Formula & Space group & Functional & DOS near EF (about ±0.2 eV) [states/eV per atom] \\
\hline
Ag1 Sn2 & P6_3/mmc, hexagonal & HSE06 & 0.398 \\